Calculated properties

Calculations on Y3RhAl3Ge2 (space group P-62m) with AM05 yield an energy of formation of -0.90 eV/atom.
Calculations on NaRhSSe (space group R3m) with r²SCAN yield a hole mass (harmonic mean over directions) of 1.578 m_e.
Calculations on Ag2CdSe4 (space group I41/a) (under 6 GPa pressure) with r²SCAN yield a calculated smallest direct gap of 0.744 eV.
With PET-OMat-S (machine-learned potential), we obtain for Cu2CoCrO4 (space group C2/m) (biaxial ε∥ = +2.4%, (001) plane) a volume of 11.2 Å³/atom.